First-principles data

| Formula | Case | Theory | Remark | Result |
|---|---|---|---|---|
| clean Cu(111) | reaction SiH3(NSi2H6) → SiH3* + NSi2H6* at a full inhibitor layer of aniline (bound by aniline → C6H6N* + ½ H2; 5.4 per nm²), less one molecule per cell,, 1.48 nm² cell | r2SCAN+rVV10 | the inhibitors move aside, over an unknown barrier | Si–N distance of the forming or breaking bond in the activated complex 2.21 Å; Si–Cu distance of the forming or breaking bond in the activated complex 2.96 Å; N–Cu distance of the forming or breaking bond in the activated complex 2.01 Å |
| amorphous SiO2 with 4.1 OH per nm² | reaction O-[C10H23Si]* + Hf(NMe2)4 → O-Hf(NMe2)3* + [C10H23Si]NMe2 (Hf(NMe2)4 = tetrakis(dimethylamido)hafnium) at a full inhibitor layer of (dimethylamino)dimethyl(octyl)silane (bound by SiMe2(nOct)(NMe2) + H* → SiC10H23* + C2H7N; 2.8 per nm²), less one molecule per cell,, 1.45 nm² cell | r2SCAN+rVV10 | an unconfirmed saddle; one patch of a glass that a learned potential made; the reference layer relaxed to a lower form; the slab has a lower form | Si–N distance of the forming or breaking bond in the activated complex 2.51 Å; Hf–O distance of the forming or breaking bond in the activated complex 3.77 Å; Si–O distance of the forming or breaking bond in the activated complex 1.77 Å; Hf–N distance of the forming or breaking bond in the activated complex 2.20 Å |